Simulation summary

SrMo6S8 (space group R-3), Br substituting for S (3-fold site), 1 in 16 by AM05 => density of states within about 0.4 eV of the Fermi level 0.469 states/eV per atom
cubic Ba2SnBiO6 (space group Fm-3m, no. 225) by OFR2 => volume 15.3 Å³/atom